DFT results

compound & space group & case & functional & remark & energy per atom referenced to the Amm2-ordered phase with 54% unlike pairs [meV/atom] \\
\hline
Mg3Cd5Te8 & Amm2 & Amm2 order with 38% unlike pairs & PBEsol & doubtful: it includes the strain energy of another functional's geometry & -0.517 \\